| Crystal | Symmetry | Case | Theory | MLIP-BTE ⟨κ_lat⟩ at room temperature [W m⁻¹ K⁻¹] | MLIP-BTE lattice thermal conductivity κ_L in the best-conducting direction at room temperature [W m⁻¹ K⁻¹] | Lowest directional lattice thermal conductivity at room temperature from the Boltzmann transport equation with a machine-learning interatomic potential [W m⁻¹ K⁻¹] | MLIP-based Boltzmann-transport lattice thermal conductivity anisotropy (highest/lowest direction) at room temperature | Average isotopically pure lattice thermal conductivity at room temperature (BTE, machine-learning potential) [W m⁻¹ K⁻¹] | MLIP-predicted mean relative line width of the phonon modes at room temperature from the Peierls-Boltzmann equation [%] |
|---|---|---|---|---|---|---|---|---|---|
| monoclinic ZrRbCsTe3 | P21/c | temperature: 300 | Boltzmann equation in PET-MAD, on a structure that the potential relaxed and DFT didn't | 0.43 | 0.72 | 0.26 | 2.83 | 0.44 | 7.81 |